DFT results

According to SCAN, tetragonal Ca1 Ge2 Pt1 Si1 in I4mm, #107 (ε_biax = +1.2% in the (110) plane) has an average volume per atom of 18.9 Å³ per atom.

According to r2SCAN meta-GGA, AgGaTe2O8 in C2/m (on the lattice of AgInTe2O8) has a lowest zone-centre optic mode frequency (negative when imaginary) of 41.54 cm⁻¹.